Simulation summary

Within RPBE ΔSCF on r²SCAN+rVV10 geometries, a surface Co atom (bonded to 7 Si, and to S of the adsorbate; 0.3 Å below the adsorbate-free surface's top heavy atom) beside intact adsorbed EtSH on CoSi2(111) (bare, Si-Co-Si termination) (surface coverage 0.91 nm⁻²) (remark: its lab check passed, but had no case like this) is found to have an EB(Co 2p3/2) − EB(substrate Co 2p3/2) of -0.15 eV.
A surface Co atom (bonded to 9 Co, and to Cl of the adsorbate; level with the adsorbate-free surface's top heavy atom; one of 3 alike) beside the adsorbed product of the step HfCl4 → HfCl3* + Cl* on bare Co(0001) slab (surface coverage 1.19 nm⁻²) was studied in PBEsol ΔSCF on r²SCAN+rVV10 geometries (remark: its lab check passed, but had no case like this; the product may have lower forms; about the mean of a spin-split line), where its EB(Co 2p3/2) − EB(substrate Co 2p3/2) equals -0.20 eV.